Simulation summary

compound  space group  system  functional  remark  result
cubic SnO$_{2}$ (001) surface  Pa-3  thickness t = 10.2 Å  DFT-PBEsol  -  mean nearest-neighbour distance 2.038 Å; film thickness (nucleus to nucleus) 9.421 Å; minimum atomic pair distance r$_{min}$ 1.979 Å
In$_{2}$GaB$_{3}$N$_{3}$P$_{3}$  P31m  neutral antisite Ga on the In sublattice, 36-atom supercell, elemental reference states  DFT-r2SCAN  doubtful: it includes the strain energy of another functional's geometry  E$_{f}$ -0.73 eV
ZrTaIr$_{2}$Si$_{2}$  Pmn2$_{1}$  neutral Ir monovacancy (site 2 of 2), 24-atom supercell  DFT-r2SCAN  -  mean outward relaxation of the nearest neighbours around the defect -0.097 Å; largest atomic shift in the host crystal 0.154 Å
Cd$_{3}$Se$_{2}$Te  P3m1  -  PET-OMat-S (machine-learned potential)  -  volume 32.0 Å3/atom